- EuFe2P2 (I4/mmm), neutral V_Fe, 25-atom cell: DFT (PBEsol) average outward displacement of the defect's nearest neighbors -0.121 Å, maximum host-atom displacement 0.139 Å
- Ta5Fe(101) surface (P4/mmm), 12.1 Å film: MACE-MPA-0 (machine-learned potential) surface energy σ 2.5 J/m²